Calculated properties

Formula, Case, Method, Remark, Result
a-HfO2 (F coverage: 6.7 nm⁻²), "tricarbonyl(trimethylenemethane)ruthenium adsorbed on a full inhibitor layer of aniline (bound by aniline → aniline*; 3.3 per nm²), in-plane cell area 1.19 nm²", r²SCAN+rVV10, one patch of a glass that a learned potential made; the slab has a lower form, "shortest H–F distance between the molecule and the surface (H in the molecule, F in the surface) 2.36 Å; elevation of the precursor's Ru above the highest non-hydrogen atom of the undisturbed layer 2.0 Å; Bader net charge of the adsorbate -0.01 e"
F-covered TiN(111) with all sites of the next N plane occupied by F, "bis(ethylcyclopentadienyl)ruthenium adsorbed, in-plane cell area 0.93 nm²", r²SCAN+rVV10, -, "shortest H–F distance between the molecule and the surface (H in the molecule, F in the surface) 2.38 Å; Bader net charge of the adsorbate 0.05 e"